Simulation summary

We ran r²SCAN on Fe3Ni2Pd2 (No. 65) and found that its ε2^inter(0.5 eV) is 50, its ε2^inter(0.75 eV) is 36, its ε2^inter(1 eV) is 32, its ε2^inter(1.25 eV) is 30, its ε2^inter(1.5 eV) is 30 and its ε2^inter(2 eV) is 25.